{"compound": "orthorhombic Mg3Fe2O7", "space_group": "Cmc2_1", "method": "r²SCAN+U", "formation energy from the elements [eV/atom]": -2.14}
{"compound": "ScRu6P4", "space_group": "P-6m2", "method": "r2SCAN", "cell volume per atom [Å³/atom]": 13.6}
{"compound": "GaAl3P4", "space_group": "P-43m", "method": "HSE06", "high-frequency dielectric constant ε∞": 7.64, "index of refraction (n)": 2.76, "birefringence": 0.000, "reflectivity below the band gap": 0.220, "clamped-ion polarisability [Å³ per formula unit]": 27.0}
{"compound": "monoclinic Sn4TeSe2S", "space_group": "P2/m", "system": "holes", "method": "r²SCAN + spin-orbit coupling", "remark": "The undoped crystal's own electrons and holes change the coefficient by 10 μV/K or more up to 10¹⁹ per cm³ at 300 K, up to 10²⁰ at 600 K and up to 10²⁰ at 900 K, and the second set's often at heavier doping and lower temperature too. Those values, of which some even have their sign reversed, hang on the overlap, and on giving electrons and holes the same relaxation time. r2SCAN can close a real gap. HSE06 gives these bands no gap", "maximum power factor per unit relaxation time (PF/τ) for Seebeck magnitudes ≥ 100 μV/K at 600 K [×10¹⁰ W/(m K² s)]": 86}